DFT results

Nb2N [P-31m], Cr migration by the interstitial mechanism
functional: optB86b-vdW on r²SCAN geometries
remark: not checked against measurements
migration barrier within the (001) plane: 0.77 eV
3D migration barrier: 1.02 eV
dissolution energy of Cr at the rate-limiting saddle point (reference: bulk chromium): 5.91 eV
energy cost of the true interstitial over the most stable form, where it replaces a host atom on its site: 0.06 eV
migration barrier for purely interstitial diffusion, without occupying a host lattice site: 0.71 eV

gas-phase reaction MoO2I2 + HN(CH3)2 → MoO2(N(CH3)2)I + HI
functional: PW6B95-D3(BJ)//ωB97X-D3(BJ)
remark: the same calculation in ωB97M-V missed its lab check on transition metals' reaction enthalpies
enthalpy change of the reaction at 298 K: 13.8 kJ mol⁻¹

CH3NCH2CH(CH3)O(ads) → CH3CHCH2NCH3(ads) + O(ads) on Al/Cu-terminated θ-CuAl2(101)
functional: harmonic transition-state theory on r²SCAN+rVV10//rev-vdW-DF2
remark: the same calculation in rev-vdW-DF2 missed its lab check on barriers; the surface itself rearranges
log10 of the reverse rate constant in s⁻¹ at 300 °C, per site at unit coverages: -1.0

amorphous gallium zinc oxide with an atomic Ga:Zn ratio of 2:1, O atom (bonded to 2 Ga and 1 Zn; 3.65 Å from the defect) at interstitial H (charge -1; as H on metal; nearest metals Zn at 1.6 Å, Zn at 1.7 Å, Zn at 2.8 Å, Ga at 3.0 Å and Zn at 3.1 Å)
functional: DFT (r2SCAN)
remark: not checked against measurements; a learned potential made the glass; usually not the lowest form at this charge; without the cell's charged background, about 0.2 eV higher per unit of positive charge; with the core hole its sign may differ
initial-state oxygen 1s core-electron binding energy minus its mean value in the film without defects: 0.44 eV
O 1s binding energy shift in the initial-state approximation, relative to the same atom without the defect: 0.09 eV

a bilayer of α-In2Se3-type Al2Se3 (fourfold side up) on α-In2Se3-type Al2Se3 (fourfold side down) in AbBcA BaCcB stacking, sites lettered from the bottom, anions in capitals
functional: r²SCAN+rVV10
remark: not checked against measurements
vertical separation between the closest atomic planes of neighboring layers: 3.311 angstrom
potential step (top vacuum minus bottom vacuum): 16.6 mV
rigid-layer shear mode frequency: 13.4 cm⁻¹
rigid-layer LBM frequency: 26.1 cm⁻¹
electrostatic potential offset Δφ of the upper layer relative to the lower (averaged over atomic positions): 14.0 mV
electron transfer between the layers (positive when the upper layer gains electrons): -0.37 ×10¹² cm⁻²

Sn [I41/amd], β-Sn-type lattice sheared on (110) toward [001], with every other stress component relaxed
functional: DFT (PBEsol)
remark: past the first instability in r2SCAN
τ_true at shear strain γ = 8.8%: 1.70 GPa
τ_true at shear strain γ = 10.5%: 1.82 GPa
τ_true at shear strain γ = 11.3%: 1.84 GPa
τ_true at shear strain γ = 12.2%: 1.82 GPa
τ_true at shear strain γ = 14%: 1.72 GPa
τ_true at shear strain γ = 17.5%: 1.23 GPa

the aqueous cleavage of the B-O bond of B(OH)2-OSi(OH)3 (a cluster model of borosilicate glass) by water, 4 further explicit waters, in pure water, associative path
functional: ωB97M-V/C-PCM//B3LYP-D4
remark: this method missed its lab check; the change with temperature is unreliable
log10 k (Eyring, per bond, k in s⁻¹, 80 °C, pure water): 1.8
log10 k (Eyring, per bond, k in s⁻¹, 160 °C, pure water): 1.8

otherwise H-covered Si(110), reaction SiCl4(g) → SiCl3* + Cl* (dissociative adsorption) at two top atoms that face each other across a trough (bare Si and bare Si), 1.25 nm² cell
functional: transition-state theory on RPBE//r²SCAN+rVV10
remark: r2SCAN+rVV10 missed its lab check on barriers
log10 of the reaction rate per free site in s⁻¹ from the gas at 1 Torr and 400 °C: -5.7
log10 of the reaction rate per free site in s⁻¹ from the gas at 1 Torr and 600 °C: -3.9
log10 of the reaction rate per free site in s⁻¹ from the gas at 1 Torr and 800 °C: -2.7
log10 of the reaction rate per free site in s⁻¹ from the gas at 1 Torr and 1000 °C: -1.9